We ran r2SCAN meta-GGA on the (100) surface of Y5Al (space group P4/mmm) (ending in half a plane of Y over Y2Al) and found that its azimuthally averaged tensile surface stress is 0.8 N/m.
When a (100)-oriented surface of B6 Co21 Ga2 (space group No. 225) (terminated by half a layer of Ga over B) is calculated with r2SCAN meta-GGA, the azimuthally averaged tensile surface stress is 1.3 N/m.
We ran r2SCAN meta-GGA on a (100)-oriented surface of Sc2 Te1 (space group No. 62) (terminated by Te over Sc) and found that its azimuthally averaged tensile surface stress is 0.1 N/m.
We ran r2SCAN meta-GGA on a (100)-oriented surface of Heusler Au₂ZrIn (space group No. 225) (terminated by half a layer of Au over ZrIn) and found that its azimuthally averaged tensile surface stress is 1.4 N/m.
We ran r2SCAN meta-GGA on a (112)-oriented surface of Ge4 La2 Pd3 Ru1 (space group No. 115) (terminated by PdGe over La₂RuPdGe₂) and found that its azimuthally averaged tensile surface stress is 1.6 N/m.
We ran r2SCAN meta-GGA on a (311)-oriented surface of rocksalt vanadium mononitride (space group No. 225) (terminated by half a layer of N over V) and found that its azimuthally averaged tensile surface stress is 1.4 N/m.
When a (100)-oriented surface of C₉H₉ClCuN₅ (space group No. 2) (terminated by H (out of CNH) over C (out of CH), 2 H (out of C₂H₃), C₂H (out of C₂H₃), H (out of CH), C, CN (out of CNH) and N) is calculated with r2SCAN+rVV10, the azimuthally averaged tensile surface stress is 0.0 N/m.
We ran r2SCAN meta-GGA on a (021)-oriented surface of O1 Sc4 Y1 (space group No. 63) (terminated by Y over Sc) and found that its azimuthally averaged tensile surface stress is 1.3 N/m.
When a (103)-oriented surface of Bi2 Ga1 La7 N2 (space group No. 139) (terminated by half a layer of La over Bi) is calculated with r2SCAN+rVV10, the azimuthally averaged tensile surface stress is 0.8 N/m.
When a (101)-oriented surface of Ag1 F12 Ta2 (space group No. 2) (terminated by 2 F over F) is calculated with r2SCAN+rVV10, the azimuthally averaged tensile surface stress is 0.2 N/m.
We ran r2SCAN meta-GGA on a (010)-oriented surface of Ge1 N1 Ti3 (space group No. 63) (terminated by Ge over 2 Ti) and found that its azimuthally averaged tensile surface stress is 1.2 N/m.
We ran r2SCAN meta-GGA on a (100)-oriented surface of Ho3 Pt1 (space group No. 62) (terminated by Ho over Pt) and found that its azimuthally averaged tensile surface stress is 1.2 N/m.
When a (010)-oriented surface of C3 Cl2 La3 (space group No. 14) (terminated by C over Cl) is calculated with r2SCAN meta-GGA, the azimuthally averaged tensile surface stress is 0.0 N/m.
We ran r2SCAN meta-GGA on a (101̄2)-oriented surface of pyromorphite (lead chloride phosphate) (terminated by O (out of Pb₂O) over O (out of Pb₂O₂), O, half a layer of Pb₂P₂O₂, Pb₂O (out of Pb₂O₂), 2 Pb (out of Pb₂O) and O) and found that its azimuthally averaged tensile surface stress is 0.3 N/m.
When the (100) surface of BiTaO4 (space group Pnna) (ending in 2 O over TaO2) is calculated with r2SCAN meta-GGA, the azimuthally averaged tensile surface stress is 0.3 N/m.
We ran r2SCAN meta-GGA on a (100)-oriented surface of Ni2 P1 Sn1 (space group No. 62) (terminated by Sn over Ni) and found that its azimuthally averaged tensile surface stress is -0.2 N/m.